First-principles data

[r2SCAN meta-GGA] amorphous InGaZnO4 of low density (5.53 g/cm³), H atom (neighbours Ga at 1.65 Å (which has 3 O), Zn at 1.76 Å (3 O); nearest O at 2.78 and 2.80 Å) at an O vacancy holding two H (charge 0; as two H on metals; the missing O was bonded to 1 In and 2 Ga; nearest metals Ga at 1.6 Å, In at 2.2 Å, Ga at 2.5 Å, Zn at 2.9 Å and Ga at 3.6 Å) (remark: such values missed their lab check, which had only other elements; a learned potential made the glass): quadrupole coupling C_Q of ²H = 0.074 MHz, field-gradient asymmetry η = 0.19